DFT results

formula & space group & case & method & remark & surface energy per unit area [J m⁻²] \\
\hline
ScAuSnS$_{2}$Se(010) surface & Cmcm & film 7.0 angstroms in thickness & r2SCAN+SOC & doubtful: it includes the strain energy of another functional's geometry & 0.25 \\
Rb2ReI6 & Fm-3m & (111) surface, 13.0 Å film & DFT (PBEsol) & not the ground state & 0.06 \\
Ti$_{3}$TaSn$_{2}$(10$\bar{1}$0) surface & P$\bar{3}$m1 & film 16.1 angstroms in thickness & r2SCAN+SOC & doubtful: it includes the strain energy of another functional's geometry & 1.76 \\
Sr$_{2}$Pt$_{2}$Sn(100) surface & C2/c & film 9.8 angstroms in thickness & DFT (PBEsol) & - & 0.86 \\